* W (Im-3m), substitutional Ga on the W site at the 1/2⟨111⟩ edge dislocation, dislocation with b = 1/2⟨111⟩ lying along ⟨112⟩ in the (110) slip plane, defect–image distance 7.7 Å along the line: PBEsol distance from the dislocation core center to the most stable site 0.7 Å
* SiC (F-43m), interstitial C at the C core of the 90° Shockley partial, Burgers vector 1/6⟨112⟩, line along ⟨110⟩, glide plane (111), core structure: glide set, with the double-period reconstruction, one defect per 12.3 Å of line: r2SCAN core-centre distance of the minimum-energy site, charge 0 0.3 Å, percentage excess in Voronoi volume, in the pristine core, at its preferred site in charge state 0 -0.5 %